a-SiO₂ (4.1 OH/nm²), reaction Ru(chd)(CO)3 → Ru(chd)(CO)2* + CO (Ru(chd)(CO)3 = tricarbonyl(1,3-cyclohexadiene)ruthenium) at a full inhibitor layer of (dimethylamino)trimethylsilane (bound by SiMe3(NMe2) + H* → SiC3H9* + C2H7N; 2.8 per nm²), 10 Pa gas pressure, 1.45 nm² cell / transition-state theory on r2SCAN+rVV10 (remark: not checked against measurements; a product has no bond to the surface, and might desorb; from a constrained structure, not a true saddle; one patch of a glass that a learned potential made; the slab has a lower form; with estimated vibrations) / log10(net TOF / s⁻¹) at 150 °C, without competing reactions: -20.4 / log10(net TOF / s⁻¹) at 250 °C, without competing reactions: -16.6 / log10(net TOF / s⁻¹) at 350 °C, without competing reactions: -13.9
product complex of the gas-phase silylation MoO2(acac)2 + Si2H6 → MoO2(SiH3)(acac) + SiH3OC(CH3)(CHC(CH3)(O)), singlet; acac: acetylacetonate / r2SCAN-D4//ωB97X-D3(BJ) (remark: not checked against measurements) / ΔH(298 K) relative to separated reactants: 33.4 kJ mol⁻¹
[In(HS)(H₂O)₅]²⁺ in aqueous solution, distorted octahedral, singlet; ligand, in any protonation state: sulfide / ωB97M-V/SMD//B3LYP-D4 with no outer waters / net atomic charge of indium from intrinsic atomic orbitals: 1.50 e / IAO fragment charge of the HS ligand: -0.37 e / mean IAO charge of the aqua ligands: 0.18 e / maximum hydrogen IAO charge: 0.443 e
hydroxylated α-Al2O3(0001), with 15.3 bridging OH per nm², O atom (bonded to C and Hf; one of 4 alike) of intact adsorbed Hf(OiPr)4, coverage 0.73 per nm² / r2SCAN+rVV10 / bonded O–C distance: 1.40 Å / bonded O–Hf distance: 1.93 Å / height z (z = 0 at the top heavy atom of the adsorbate-free surface): 4.4 Å